First-principles data

amorphous SiO2 with 4.1 OH/nm², reaction C8H11O2Si* + H2 → C8H12O2Si + H* at a full inhibitor layer of trimethoxy(phenyl)silane (bound by SiPh(OMe)3 + H* → SiC8H11O2* + CH4O; 2.1 per nm²), 10 Pa gas pressure, 1.45 nm² cell
functional: transition-state theory on ωB97M-V//r2SCAN+rVV10
remark: r2SCAN+rVV10 missed its lab check on layers' densities and losses; one patch of a glass that a learned potential made; the slab has a lower form
log10 of the net rate per site in s⁻¹ at 150 °C, ignoring competing reactions: -30.3
log10 of the net rate per site in s⁻¹ at 250 °C, ignoring competing reactions: -24.1
log10 of the net rate per site in s⁻¹ at 350 °C, ignoring competing reactions: -19.9
log10 of the net rate per site in s⁻¹ at 450 °C, ignoring competing reactions: -16.8

amorphous Si3N4 with 4.3 NH2 and 4.3 NH per nm², reaction [C4H10O3Si]H* + RuO4 → [C4H10O3Si]ORuO2(OH)* at a full inhibitor layer of butyltrihydroxysilane (bound by Si(nBu)(OH)3 + NH2* → SiC4H11O3* + NH3; 3.4 per nm²), 1.16 nm² cell, gas at 10 Pa
functional: transition-state theory on HSE06-D3(BJ)//r2SCAN+rVV10
remark: not checked against measurements; its edge-sharing tetrahedra may be unusually reactive; its electronic state is in doubt; one patch of a glass that a learned potential made; the slab has a lower form; with estimated vibrations
log10 of the net rate per site in s⁻¹ at 150 °C, ignoring competing reactions: -3.7
log10 of the net rate per site in s⁻¹ at 250 °C, ignoring competing reactions: -2.9
log10 of the net rate per site in s⁻¹ at 350 °C, ignoring competing reactions: -2.3

clean ruthenium (0001) surface, reaction Ru(tmm)(CO)3 → C7H5O3Ru* + H* (by C-H scission; Ru(tmm)(CO)3 = tricarbonyl(trimethylenemethane)ruthenium) at a full inhibitor layer of benzenethiol (bound by PhSH → C6H5* + S* + ½ H2; 1.9 per nm²), 10 Pa gas pressure, 1.57 nm² cell
functional: transition-state theory on rev-vdW-DF2//r2SCAN+rVV10
remark: not checked against measurements; assumes that the H is carried off; the inhibitors move aside, over an unknown barrier; with estimated vibrations
log10 of the net rate per site in s⁻¹ at 150 °C, ignoring competing reactions: -15.0
log10 of the net rate per site in s⁻¹ at 250 °C, ignoring competing reactions: -12.4
log10 of the net rate per site in s⁻¹ at 350 °C, ignoring competing reactions: -10.5

amorphous HfO2 with 6.7 OH per nm², reaction O-[C4H12NSi]* + Hf(NEtMe)4 → O-Hf(NEtMe)3* + [C4H12NSi]NEtMe (Hf(NEtMe)4 = tetrakis(ethylmethylamido)hafnium) at a full inhibitor layer of bis(dimethylamino)dimethylsilane (bound by SiMe2(NMe2)2 + H* → SiC4H12N* + C2H7N; 1.7 per nm²), 1.19 nm² cell, gas at 10 Pa
functional: transition-state theory on optB88-vdW//r2SCAN+rVV10
remark: not checked against measurements; a higher saddle may lie on the way; from a constrained structure, not a true saddle; one patch of a glass that a learned potential made; other bonds change too; the true top may be higher; with estimated vibrations
log10 of the net rate per site in s⁻¹ at 150 °C, ignoring competing reactions: -13.4
log10 of the net rate per site in s⁻¹ at 250 °C, ignoring competing reactions: -11.9
log10 of the net rate per site in s⁻¹ at 350 °C, ignoring competing reactions: -10.9

clean tungsten (110) surface, reaction Ru(EtCp)2 → C14H17Ru* + H* (by C-H scission; Ru(EtCp)2 = bis(ethylcyclopentadienyl)ruthenium) at a full inhibitor layer of butylphosphonic acid (bound by BuPO3H2 → PC4H10O3* + ½ H2; 5.4 per nm²), less one molecule per cell,, 10 Pa gas pressure, 1.48 nm² cell
functional: transition-state theory on rev-vdW-DF2//r2SCAN+rVV10
remark: not checked against measurements; an unconfirmed saddle; assumes that the H is carried off; the reference layer relaxed to a lower form; with estimated vibrations
log10 of the net rate per site in s⁻¹ at 150 °C, ignoring competing reactions: -19.2
log10 of the net rate per site in s⁻¹ at 250 °C, ignoring competing reactions: -15.9
log10 of the net rate per site in s⁻¹ at 350 °C, ignoring competing reactions: -13.6

amorphous Al2O3 with 7.2 OH/nm², reaction O-[C4H12NSi]* + Ru(EtCp)2 → O-Ru(EtCp)* + [C4H12NSi]EtCp (Ru(EtCp)2 = bis(ethylcyclopentadienyl)ruthenium) at a full inhibitor layer of bis(dimethylamino)dimethylsilane (bound by SiMe2(NMe2)2 + H* → SiC4H12N* + C2H7N; 1.8 per nm²), 10 Pa gas pressure, 1.11 nm² cell
functional: transition-state theory on optB88-vdW//r2SCAN+rVV10
remark: not checked against measurements; from a constrained structure, not a true saddle; one patch of a glass that a learned potential made; the final products' energy is unknown; the slab has a lower form; with estimated vibrations
log10 of the net rate per site in s⁻¹ at 150 °C, ignoring competing reactions: -62.7
log10 of the net rate per site in s⁻¹ at 250 °C, ignoring competing reactions: -51.2
log10 of the net rate per site in s⁻¹ at 350 °C, ignoring competing reactions: -43.4

clean molybdenum (110) surface, reaction MoCl5 → MoCl4* + Cl* at a full inhibitor layer of pyrrole (bound by pyrrole → C4H4N* + ½ H2; 4.6 per nm²), 10 Pa gas pressure, 1.54 nm² cell
functional: transition-state theory on rev-vdW-DF2//r2SCAN+rVV10
remark: not checked against measurements; each molecule is taken to wait as the bound ion; from a constrained structure, not a true saddle; the adsorbed precursor is ionized, so this holds only at about one per cell; the inhibitors move aside, over an unknown barrier; the product can fall back, so it assumes a further step that takes 1 s; the top may be a constrained point on the way into the layer; with estimated vibrations
log10 of the net rate per site in s⁻¹ at 250 °C, ignoring competing reactions: -2.2
log10 of the net rate per site in s⁻¹ at 400 °C, ignoring competing reactions: -1.9
log10 of the net rate per site in s⁻¹ at 550 °C, ignoring competing reactions: -3.9